| Formula | Symmetry | System | Functional | ΔH$_f$ [eV atom⁻¹] |
|---|---|---|---|---|
| VNiH$_3$ | No. 63 | spin polarization neglected | r²SCAN | -0.09 |
| SrGa$_2$H$_6$ | No. 205 | - | HSE06 | -0.18 |
| Zr$_2$SiSe | No. 194 | - | r²SCAN | -1.01 |
| Hf$_2$TeO$_6$ | No. 14 | - | r2SCAN+D4 | -2.90 |
| CuPt$_2$TiO$_7$ | No. 2 | - | r2SCAN+U | -1.39 |
| Re3Ir | P63/mmc | - | r²SCAN | -0.24 |
| Ca$_3$CdO$_4$ | No. 166 | - | r²SCAN | -2.74 |
| Ti$_5$Be$_2$B$_8$ | No. 38 | - | r²SCAN | -0.92 |